Formula, Space group, Theory, Stiffness matrix element C33 [GPa], Stiffness matrix element C44 [GPa], Isotropic Poisson ratio (VRH), Longitudinal sound speed in the polycrystalline material [km s⁻¹], Polycrystalline transverse sound velocity [km s⁻¹], θ_D from elastic constants [K]
CaH2CdO2Cl2, #156, BEEF-vdW, 20.97, 6.81, 0.303, 3.661, 1.946, 252.4